zincblende zinc sulphide, migration of the germanium interstitial, doubly positive by DFT-r2SCAN (remark: The lowest form's or the saddle's largest moves, in the smaller cell and then in HSE06, add up to over 0.8 Å, so HSE06's value is less sure) => migration barrier (in all three dimensions) 0.45 eV
zincblende boron nitride, migration of the aluminum interstitial, triply positive by CCSD(T) embedded in RPA+ (remark: this method missed its lab check) => migration barrier (in all three dimensions) 2.70 eV
zincblende zinc telluride, migration of the fluorine interstitial, singly negative by RPA+ on HSE06's orbitals (remark: this method missed its lab check) => migration barrier (in all three dimensions) 0.96 eV
zincblende zinc selenide, migration of the lithium interstitial, singly positive by RPA+ on r2SCAN's orbitals (remark: this method missed its lab check) => migration barrier (in all three dimensions) 0.50 eV
garnet YAG, migration of the vanadium interstitial, doubly positive, unpaired electrons: 3 by DFT-HSE06 => migration barrier (in all three dimensions) 1.03 eV
β-gallium(III) oxide, migration of the cobalt interstitial, singly positive, unpaired electrons: 2 by RPA+ on HSE06's orbitals (remark: this method missed its lab check) => migration barrier (along [0 1 0]) 0.07 eV
fluorite-type calcium fluoride, migration of the tin interstitial, net charge 0 by DFT-HSE06 (remark: r2SCAN's barrier changed by -0.34 eV from the smaller supercell to the larger, so it may not be converged in the cell's size) => migration barrier (in all three dimensions) 1.03 eV
molybdomenite (lead selenite), migration of the lead interstitial, ion charge: 2, path: the easiest by HSE06 on a learned potential's paths => migration barrier 0.76 eV